Compound; Case; Theory; Remark; ¹⁷O quadrupole coupling constant (C_Q) [MHz]
amorphous InGaZnO4 (cooled at 270 K/ps); "O atom (bonded to 2 In and 2 Zn; 3.48 Å from the defect) at interstitial H (charge +1; as a hydroxyl; nearest metals Ga at 2.5 Å, Zn at 2.5 Å, Ga at 2.7 Å, Ga at 3.4 Å and In at 3.4 Å)"; HSE06 on r²SCAN geometries; "such values missed their lab check; a learned potential made the glass"; -2.07